Calculated properties

PdTeO3 (space group P2_1/m) was studied in PBEsol, where its electron effective mass equals 0.70 m_e. Within r2SCAN, CaZn2TeO6 (space group R3) is found to have an electron effective mass of 0.34 m_e.